First-principles data

compound  space group  case  theory  remark  smallest-magnitude principal component of the carbon-13 HFC tensor [MHz]  A(¹³C) principal value (second largest in magnitude) [MHz]  principal ¹³C hyperfine coupling constant of largest magnitude [MHz]  core contribution to A$_{iso}$(¹³C) [MHz]
diamond (carbon)  -  pair made of substitutional Sn and a lattice vacancy, charge 0, spin 1, about D3d symmetry, nucleus: C with 4 C at 1.54 to 1.55 Å, 2.41 Å from the atom with the most spin, mean of 6 alike  HSE06  -  5.15  5.16  8.88  -1.17
4H-SiC  P63mc  Ir on Si's site, 4H polytype, charge -1, spin 1, on the hexagonal site of Si, about Cs symmetry, nucleus: C with 4 Si at 1.88 to 1.90 Å, 4.75 Å from the atom with the most spin  HSE06  the ground state is unsure  9.27  9.36  12.3  -0.79